Calculated properties

compound	space group	case	functional	remark	result
Pb2SeBr2	#164	(0001)-oriented surface	r2SCAN+rVV10	-	surface energy 0.10 J/m2
Y2CSe	#166	-	r2SCAN+rVV10	-	formation energy -1.44 eV/atom
KHg2-type SrAl2	-	-	DFT-r2SCAN	-	volume 25.1 Å³/atom
In7V8WO28	#5	-	DFT-r2SCAN	the magnetic order is undecided	net magnetic moment 0.25 μB/atom
Sr24Ca7HgO32	#160	NSP calculation	PBE0	-	density 4.91 g/cm³
SrZnCo(PO4)2	#2	-	r2SCAN+U	-	bulk modulus 89 GPa
Al4Si	#87	carbon interstitial defect (C(i))	DFT-r2SCAN	-	binding energy of one added C atom -1.42 eV; volume that one added C atom takes up 11.9 Å³; change of the cell's net moment with one C atom added 0.00 μB
PaNBr	#166	-	DFT-HSE06	-	theoretical least direct gap 0.86 eV; theoretical band gap with spin-orbit coupling 0.74 eV
LiCuIn2Te4	#82	start: HSE06	G0W0 from HSE06	-	least direct gap by G0W0 from HSE06 1.96 eV; excess of the least direct gap over the band gap by G0W0 from HSE06 0.00 eV
La3In5O12	Ia-3d	start: r²SCAN	G0W0 from r2SCAN	-	least direct gap by G0W0 from r2SCAN 4.11 eV; excess of the least direct gap over the band gap by G0W0 from r2SCAN 0.00 eV
CdGaSbS	R3m	-	DFT-HSE06	-	theoretical least direct gap 0.91 eV
CdNi8Co3(PO4)8	P1	-	r2SCAN+U	-	formation energy -2.01 eV/atom
Ga8Nb7SbO32	#8	(101)-oriented surface	DFT-r2SCAN	-	surface energy 0.94 J/m2
NaSrBr3	Cmcm	-	DFT-r2SCAN	-	net magnetic moment 0.00 μB/atom
Cu23MnO24	#2	-	r2SCAN+U	-	density 6.10 g/cm³; energy above competing phases 24 meV/atom
AgSbSe	Pnma	-	DFT-HSE06	-	theoretical band gap 0.63 eV